Computed values

Within r²SCAN+rVV10, C14H12O2S2 (space group P-1) is found to have an electron effective mass of 4.60 m0.